Formula & Space group & Case & experiment & Method & Remark & Result \\
\hline
Hf5BN4(001) & #87 & - & - & DFT (r2SCAN) & - & surface energy 1.8 J/m2 \\
CdZnSb2 & #29 & - & - & hybrid DFT (HSE06) & - & calculated least direct gap 0.90 eV \\
HfS3 & #11 & temperature: 300 & - & Boltzmann equation in r2SCAN+rVV10 & - & mean lattice thermal conductivity at 300 K by the Boltzmann equation in r2SCAN 12.57 W/(m K); lattice thermal conductivity in r2SCAN with dispersion forces at 300 K in the worst direction 1.60 W/(m K); ratio of the best direction's lattice thermal conductivity to the worst's at 300 K by the Boltzmann equation in r2SCAN 15.46; mean width of the phonons, as a share of their frequency, in r2SCAN with dispersion forces at 300 K 1.2 %; share of the lattice thermal conductivity that is tunnelling between modes at 300 K by the Boltzmann equation in r2SCAN 1.00 % \\
B3 AlSb & - & temperature: 300 & thermal conductivity 60 W/(m K) (sphalerite, 300 K) & r2SCAN+rVV10 & - & lattice thermal conductivity along c at 300 K by the Boltzmann equation in r2SCAN 56.25 W/(m K) \\
Tl4Te2SeS & #26 & - & - & optB86b-vdW & - & net magnetic moment 0.0 μB/atom \\
HgWS2 & #164 & - & - & Meep, on r2SCAN+rVV10 & - & contrast of the mask's dense lines 96.7 %; mask's difference in best focus between two pitches 5.7 nm \\
Nb6IrAl(210) & #200 & - & - & DFT (r2SCAN) & - & surface energy 2.6 J/m2 \\
LiAsSe2 & Pm & - & - & r2SCAN+rVV10 & - & net magnetic moment 0.0 μB/atom \\
LaHfO2N & Pnma & - & - & DFT (r2SCAN) & - & bulk modulus 189 GPa \\
TlYNi2O7 & Imma & temperature: 300 & - & Boltzmann equation in r2SCAN+U & - & mean lattice thermal conductivity in r2SCAN+U at 300 K 4.21 W/(m K); lattice thermal conductivity in its worst direction at 300 K by the Boltzmann equation in r2SCAN+U 3.78 W/(m K); ratio of the best direction's lattice thermal conductivity to the worst's at 300 K by the Boltzmann equation in r2SCAN+U 1.27; mean width of the phonons, as a share of their frequency, in r2SCAN+U at 300 K 1.9 %; share of the lattice thermal conductivity that is tunnelling between modes at 300 K by the Boltzmann equation in r2SCAN+U 13.11 % \\
BaSrPbSi3O9 & #2 & - & - & DFT (r2SCAN) & - & shear modulus 26 GPa; Young's modulus 68 GPa \\
ZnGa2GeN4 & #82 & temperature: 300, grain: 20 & - & Boltzmann equation in r2SCAN & - & mean lattice thermal conductivity at 300 K by the Boltzmann equation in r2SCAN 87.28 W/(m K); lattice thermal conductivity in its worst direction at 300 K by the Boltzmann equation in r2SCAN 85.87 W/(m K); ratio of the best direction's lattice thermal conductivity to the worst's at 300 K by the Boltzmann equation in r2SCAN 1.02; mean width of the phonons, as a share of their frequency, at 300 K by the Boltzmann equation in r2SCAN 0.32 %; share of the lattice thermal conductivity that is tunnelling between modes at 300 K by the Boltzmann equation in r2SCAN 0.14 %; mean lattice thermal conductivity in r2SCAN at 300 K in grains of 20 nm 10.8 W/(m K) \\
Li6BeO4(021) & #59 & - & - & DFT (r2SCAN) & - & surface energy 0.7 J/m2 \\
W4GeSi7 & #99 & - & - & DFT (r2SCAN) & - & formation energy -0.2 eV/atom \\
Hg2As3P & #19 & - & - & DFT (r2SCAN) & - & volume 26 Å³/atom \\
LiVO2 & #36 & - & - & r2SCAN+U & - & formation energy -2.4 eV/atom \\
Ta5Nb3O12 & P321 & - & - & hybrid DFT (HSE06) & - & formation energy -2.3 eV/atom \\
La3Pb & #221 & - & - & r2SCAN+rVV10 & the magnetic order is undecided & net magnetic moment 0.2 μB/atom \\
pyrochlore Ca2Ru2O7 & - & - & - & DFT (r2SCAN) & - & shear modulus 95 GPa; Young's modulus 240 GPa \\
Mg3GaN & #221 & - & - & DFT (r2SCAN) & - & net magnetic moment 0.0 μB/atom \\
WRe2C & #156 & - & - & DFT (r2SCAN) & - & bulk modulus 382 GPa \\
BaCdZnSb2 & Pnma & temperature: 600, bands: hse06, carriers: electrons, doping: 19 & - & AMSET without the carriers' screening of phonons (r2SCAN's bands fitted to HSE06's, with spin-orbit coupling) & - & Seebeck coefficient with 10¹⁹ electrons per cm³ at 600 K by AMSET -327 μV/K \\
SiO2 & #82 & - & - & DFT (r2SCAN) & - & net magnetic moment 0.0 μB/atom \\
Li2BaTe2 & #62 & - & - & DFT (r2SCAN) & - & density 4.58 g/cm³; energy above competing phases 25 meV/atom; cohesive energy 3.49 eV/atom \\
Ag2SiP2 & #122 & - & - & DFT (r2SCAN) & - & shear modulus 41 GPa; Young's modulus 108 GPa \\
spinel MgRh2O4 & Fd-3m & - & - & DFT (r2SCAN) & - & density 6.26 g/cm³; energy above competing phases -7 meV/atom; cohesive energy 4.91 eV/atom \\
YAsO3 & #14 & - & - & hybrid DFT (HSE06) & - & calculated least direct gap 5.11 eV; calculated band gap with spin-orbit coupling 4.83 eV \\
RhPdAl2 & #225 & wavelength: 633, thickness: 10 & - & DFT-PBEsol & - & least plasma energy over polarisations 6.71 eV; ratio of the second-greatest to the greatest of the three principal plasma energies 1; reflectance at 633 nm 49 %; plasmonic quality −ε1/ε2 at 633 nm 0.47; lightness L* 68; redness a* 7 \\
LiIn2S4 & #227 & - & - & r2SCAN+rVV10 & - & plasma frequency along a 1.57 eV; plasma frequency along b 1.57 eV; plasma frequency along c 1.57 eV; highest plasma frequency of any direction 1.57 eV \\
Cs4Al2O4(O2) & #5 & - & - & r2SCAN0, of the electrons alone, at long wavelengths & - & birefringence 0.035; refractive index 1.634 \\
Na4Pt2O & I4/mmm & - & - & DFT (r2SCAN) & - & net magnetic moment 0.0 μB/atom \\
In2Ga3O6N & #160 & - & - & first-order quasi-harmonic phonons in HSE06 (with r2SCAN's k-mesh correction) & - & volume at 300 K with vibrations by HSE06 11.60 Å³ per atom; share of the positive part of the expansion at 300 K that modes with a negative Grüneisen parameter cancel, by HSE06 2 % \\